Computed values

r2SCAN meta-GGA run on Ir (fcc) sigma-3 (112)[1-10] symmetric tilt grain boundary containing Ge, solute on the Ir site 1.4 Å away from the interface plane, boundary area of 0.72 nm² per solute atom (remark: this method missed its lab check) finished: E_seg relative to a substitutional site in bulk Ir (negative if bound) = -0.47 eV